arsenic trisulfide (Ia-3) by r²SCAN+rVV10 => minimum energy separation to the next conduction band for states near the CBM 0.00 eV, electron effective mass in the lightest direction 0.87 mₑ, m*e along the heaviest axis 0.87 mₑ, splitting between the spin-up and spin-down conduction band minima 0.00 eV, vertical energy gap from the conduction band edge to the next band up 0.00 eV, minimum VB1–VB2 splitting over states near the VBM 0.00 eV
AlNi4Mg12Ca2LiO20 (P-1) by r²SCAN+U+rVV10 => minimum energy separation to the next conduction band for states near the CBM 0.01 eV, electron effective mass in the lightest direction 2.05 mₑ, m*e along the heaviest axis 25.2 mₑ, splitting between the spin-up and spin-down conduction band minima 0.00 eV, vertical energy gap from the conduction band edge to the next band up 0.04 eV, minimum VB1–VB2 splitting over states near the VBM 0.00 eV
magnesium hexafluorostannate (R-3) by r2SCAN (remark: or more) => minimum energy separation to the next conduction band for states near the CBM 5.00 eV, vertical energy gap from the conduction band edge to the next band up 5.00 eV
gallium(III) sulfide (I-4) by r²SCAN+rVV10 => minimum energy separation to the next conduction band for states near the CBM 0.74 eV, electron effective mass in the lightest direction 0.31 mₑ, m*e along the heaviest axis 0.32 mₑ, splitting between the spin-up and spin-down conduction band minima 0.00 eV, vertical energy gap from the conduction band edge to the next band up 0.93 eV, minimum VB1–VB2 splitting over states near the VBM 0.00 eV